Calculated properties

1. AlN (P63mc), As on N's site at the threading mixed (a+c) dislocation, Burgers vector 1/3⟨11-23⟩, line along [0001], glide plane (1-100), lowest core structure found, one defect per 10.0 Å of line: DFT-r2SCAN dNN(As) at the dislocation core, q = 0 2.35 angstrom, Loewdin partial charge of the arsenic atom at the dislocation core, for overall defect charge 0 -0.35 e, distance of the lowest-energy site from the dislocation core centre, charge state 0 3.7 angstrom, ΔV/V (Voronoi) of its most favorable site in the clean core (q = 0) 17.2 %